| formula | symmetry | case | theory | result |
|---|---|---|---|---|
| AcOF | F-43m | - | r2SCAN+rVV10 | bulk modulus 118 GPa |
| Hf1 In1 Ir2 | I4/mmm, No. 139 | (112) slab | r²SCAN | work function Φ 4.40 eV |
| KMgBO3 | P213 | - | r²SCAN | formation enthalpy -2.63 eV per atom |
| Mn6Co6Ga3Ge | R-3m | - | r²SCAN | density 8.25 g/cc; E_compound − E_competing phases 44 meV/atom; atomization energy per atom 3.98 eV per atom; total DOS at the Fermi energy 0.51 per eV per atom |
| Li6 O7 Ti2 | C2/c, No. 15 | - | r²SCAN | bulk modulus 123 GPa |
| Ag2 B1 Ga1 S4 | I-4, No. 82 | (101) slab | r²SCAN | surface energy σ 0.36 J m-2 |
| perovskite gadolinium orthogallate | - | (001) slab | r²SCAN | surface energy σ 1.49 J m-2 |
| Co4 Pt1 | I4/m, No. 87 | - | r²SCAN | net magnetic moment μ 1.61 μB/atom |
| Al2 C1 S1 | I-42d, No. 122 | - | HSE | calculated Eg^dir 2.52 eV |
| Mo1 O2 Sn1 | C2/m, No. 12 | - | r²SCAN | density 6.99 g/cc |
| B6 Ta2 Zr1 | P6/mmm, No. 191 | (11-21) slab | r²SCAN | surface energy σ 2.02 J m-2 |
| Al2 Ge2 Sr3 | Immm, No. 71 | - | r²SCAN | net magnetic moment μ 0.00 μB/atom |
| K1 O3 Rb1 Si1 | C2/m, No. 12 | (001) slab | r²SCAN | surface energy σ 0.40 J m-2 |
| Al8 Pd4 Y1 | I4/mmm, No. 139 | - | r²SCAN | formation enthalpy -0.75 eV per atom |
| BaFe2O4 (barium monoferrite) | Cmc21, No. 36 | - | r2SCAN+U | formation enthalpy -2.17 eV per atom |
| La1 Pt1 Si2 | Cmcm, No. 63 | - | r²SCAN | Pt d DOS at EF 0.169 per eV per Pt atom |